Task: estimate the r2SCAN on HSE06 geometries result for an Ag dopant on a Ga site in zinc blende GaAs (charge -1, spin 1/2, about C1 symmetry, nucleus: As with 3 Ga at 2.42 to 2.44 Å and 1 Ag at 2.55 Å, with the most spin) (remark: sensitive to the k-mesh; rough, as it's sensitive to the k-mesh).
Answer: eQV_zz/h at the ⁷⁵As nucleus 27.1 MHz